compound  space group  case  functional  remark  result
Ca3Au4  R-3  r2SCAN structure  r2SCAN with spin–orbit coupling + Boltzmann transport with a constant relaxation time  the same calculation in r2SCAN missed its lab check on Hall coefficients for a constant mean free path  ordinary RH at 295 K (H ∥ a, low-field limit, negative if electron-like) -2.37 ×10⁻¹⁰ m³/C; ordinary Hall coefficient R0 in the low-field limit (T = 295 K, H ∥ c, negative for electrons) -5.19 ×10⁻¹⁰ m³/C; direction-averaged ordinary low-field Hall coefficient RH at 295 K (negative for electrons) -3.31 ×10⁻¹⁰ m³/C
stepped H-covered Si(001)-(2×1) with SB steps of the nonrebonded type  -  reaction SiHCl3(g) + H* → SiHCl2* + HCl(g) (exchange with a surface group; the two bonds swap partners) at a surface Si atom at a step's edge, surface cell area 4.73 nm²  r2SCAN+rVV10  not checked against measurements  ΔE‡ (from the adsorbed state) 2.37 eV; apparent activation energy (TS relative to the separated reactants) 2.07 eV; ΔE‡_rev (adsorbed products) 1.40 eV; effective energy barrier including the desorption step (largest climb from any state to any later state) 2.37 eV
amorphous InGaZnO4  -  In atom (bonded to 5 O; 3.31 Å from the defect) at an O vacancy (charge 0; the missing O was bonded to 1 In, 1 Ga and 2 Zn; nearest metals Ga at 1.7 Å, Zn at 1.8 Å, Zn at 2.3 Å, In at 2.4 Å and Zn at 3.2 Å)  r²SCAN  not checked against measurements; a learned potential made the glass; with the core hole its sign may differ  initial-state In 1s core-level binding energy shift relative to the In average in the defect-free film -0.14 eV; defect-induced initial-state shift in the In 1s binding energy of the same atom -0.10 eV
hydroxylated α-cristobalite SiO2(101) (single silanols, 4.9 OH/nm²)  -  Si atom (in Cl5Si2; bonded to 3 Cl and Si) of the adsorbed product of the step O-H* + Si2Cl6 → O-Si(SiCl3)Cl2* + HCl (SiCl3 = trichlorosilyl), 0.61 nm⁻² coverage  r2SCAN ΔSCF on r2SCAN+rVV10 geometries  not checked against measurements; the product may have lower forms  Si 2p3/2 core-level shift with respect to Si bound to 3 Cl and another Si in gaseous Si2Cl6 -0.41 eV; initial-state contribution to the Si 2p3/2 core-level shift relative to Si bonded to 3 Cl and Si in gas-phase Si2Cl6 0.16 eV; Si 2p3/2 BE shift due to final-state effects (ref. Si bound to 3 Cl and Si in Si2Cl6 vapour) -0.57 eV
a single Rh adatom at an A step (with a square microfacet), with Ag in every second site of its edge, of Rh(111)  -  -  GGA-PBEsol  the adatom is metastable, as it's lower once it enters or rearranges the surface; the added element's arrangement is assumed  ΔE(terrace → step foot) -1.076 eV
Langmuir–Hinshelwood step cyclo[C(CHCH2)CHCHCHCHCH](a) + O(a) → cyclo[C(CHCH)CHCHCHCHCH](a) + OH(a) over Mo(110)  -  -  rev-vdW-DF2  -  C–H distance in the transition state, breaking bond 1.57 Å; TS H···O distance (bond formation) 1.22 Å; magnitude of the TS imaginary frequency with the slab atoms held fixed 1395 cm-1; q_Bader(ads) at the TS -2.30 e; ΔZPE‡ (forward) -0.13 eV
wurtzite-structure AlN with 4.17% of its cation sites occupied by B  -  (0001) film, +2% biaxial strain, Al46B2N48 SQS cell, homogeneous polarization switching via the h-BN-like structure  r²SCAN  not checked against measurements  energy barrier to polarisation reversal, ΔEb 299.5 meV per formula unit; energy offset of the reversed-polarization state from the starting state, without dopant migration 0.0 meV per formula unit
vacant O site in amorphous In–Zn oxide (In:Zn = 1:2)  -  N = 156 atoms, sample 6, EF − E_CBM = 0, with respect to ½O2  HSE06 (relaxed in HSE06)  a learned potential made the glass; not checked against measurements  formation energy of the energetically most favourable site, charge +2 2.08 eV; formation energy of the energetically most favourable site, charge 0 2.82 eV